With r²SCAN, we obtain for AgBS2 (#122) a strongest infrared line wavenumber of 647 cm⁻¹, an intensity of the strongest IR band of 726 km/mol, a sum of IR intensities of 1659 km/mol and a highest LO frequency of the IR-active modes of 681 cm⁻¹. With r2SCAN+rVV10 and r2SCAN, we obtain for TlSmS2 (#166) a strongest infrared line wavenumber of 173 cm⁻¹, an intensity of the strongest IR band of 1344 km/mol, a sum of IR intensities of 2010 km/mol and a highest LO frequency of the IR-active modes of 284 cm⁻¹. Calculations on Sr6YGa(BO3)6 (#148) with r²SCAN yield a strongest infrared line wavenumber of 1208 cm⁻¹, an intensity of the strongest IR band of 6670 km/mol, a sum of IR intensities of 23159 km/mol and a highest LO frequency of the IR-active modes of 1348 cm⁻¹. With r2SCAN+rVV10 and r2SCAN, we obtain for In3AsTeSe2 (#8) a strongest infrared line wavenumber of 155 cm⁻¹, an intensity of the strongest IR band of 216 km/mol, a sum of IR intensities of 1216 km/mol and a highest LO frequency of the IR-active modes of 247 cm⁻¹. With r²SCAN, we obtain for Ca3Ta2O8 (#15) a strongest infrared line wavenumber of 532 cm⁻¹, an intensity of the strongest IR band of 1094 km/mol, a sum of IR intensities of 11077 km/mol and a highest LO frequency of the IR-active modes of 789 cm⁻¹. Calculations on Ba3CdTa2O9 (P-3m1) with r²SCAN yield a strongest infrared line wavenumber of 153 cm⁻¹, an intensity of the strongest IR band of 2596 km/mol, a sum of IR intensities of 16720 km/mol and a highest LO frequency of the IR-active modes of 835 cm⁻¹. Calculations on Bi2Pt2O7 pyrochlore with r²SCAN yield a strongest infrared line wavenumber of 577 cm⁻¹, an intensity of the strongest IR band of 2935 km/mol, a sum of IR intensities of 7006 km/mol and a highest LO frequency of the IR-active modes of 620 cm⁻¹. Calculations on C5H11MnNO6 (#9) with r2SCAN+U+rVV10 and HSE06 yield a strongest infrared line wavenumber of 3008 cm⁻¹, an intensity of the strongest IR band of 1545 km/mol, a sum of IR intensities of 10240 km/mol and a highest LO frequency of the IR-active modes of 3168 cm⁻¹. Calculations on kesterite-type Ag2ZnGeS4 with r²SCAN yield a strongest infrared line wavenumber of 287 cm⁻¹, an intensity of the strongest IR band of 578 km/mol, a sum of IR intensities of 2001 km/mol and a highest LO frequency of the IR-active modes of 396 cm⁻¹. With r²SCAN, we obtain for BaVSbO6 (#163) a strongest infrared line wavenumber of 289 cm⁻¹, an intensity of the strongest IR band of 2784 km/mol, a sum of IR intensities of 9444 km/mol and a highest LO frequency of the IR-active modes of 705 cm⁻¹. Calculations on SrCaZnAsP (#36) with r²SCAN yield a strongest infrared line wavenumber of 260 cm⁻¹, an intensity of the strongest IR band of 414 km/mol, a sum of IR intensities of 1957 km/mol and a highest LO frequency of the IR-active modes of 306 cm⁻¹. Calculations on BaMgBiF (#129) with r2SCAN+rVV10 and r2SCAN yield a strongest infrared line wavenumber of 218 cm⁻¹, an intensity of the strongest IR band of 439 km/mol, a sum of IR intensities of 1206 km/mol and a highest LO frequency of the IR-active modes of 300 cm⁻¹. With r2SCAN+U and HSE06, we obtain for BaMoSbO6 (#149) a strongest infrared line wavenumber of 419 cm⁻¹, an intensity of the strongest IR band of 2353 km/mol, a sum of IR intensities of 7141 km/mol and a highest LO frequency of the IR-active modes of 694 cm⁻¹. Calculations on Ba3Rh(BO3)3 (#148) with r²SCAN yield a strongest infrared line wavenumber of 1147 cm⁻¹, an intensity of the strongest IR band of 5225 km/mol, a sum of IR intensities of 13375 km/mol and a highest LO frequency of the IR-active modes of 1296 cm⁻¹. Calculations on MgZnS2 (#8) with r²SCAN yield a strongest infrared line wavenumber of 345 cm⁻¹, an intensity of the strongest IR band of 216 km/mol, a sum of IR intensities of 1322 km/mol and a highest LO frequency of the IR-active modes of 418 cm⁻¹. With r²SCAN, we obtain for MgHfO3 (#148) a strongest infrared line wavenumber of 317 cm⁻¹, an intensity of the strongest IR band of 1543 km/mol, a sum of IR intensities of 4163 km/mol and a highest LO frequency of the IR-active modes of 718 cm⁻¹.